Calculated properties

* quartz (SiO2) (space group #154), complex formed by a Ge-on-Si substitution and Cu in an interstitial position, charge 0, spin 1/2, about C1 symmetry, nucleus: Cu with 2 O at 1.93 to 1.98 Å and 1 Ge at 2.33 Å, part of the defect and with the most spin: r²SCAN on HSE06 geometries (remark: transition-metal guests' couplings missed their lab check; this charge is never the stable one; much of the isotropic part may be the PAW potential's error; the orbital term is left out, and may be large) A_iso(⁶³Cu) 210 MHz
* m-HfO2, complex formed by an In-on-Hf substitution and Cu in an interstitial position, charge -1, spin 1/2, about C1 symmetry, nucleus: Cu with 3 O at 1.96 to 2.27 Å, 1 In at 2.58 Å and 3 Hf at 2.58 to 2.76 Å, part of the defect and with the most spin: HSE06 (remark: transition-metal guests' couplings missed their lab check; this charge is never the stable one) A_iso(⁶³Cu) 2038 MHz, ⁶³Cu anisotropic hyperfine constant b (A∥ = a + 2b) 44.1 MHz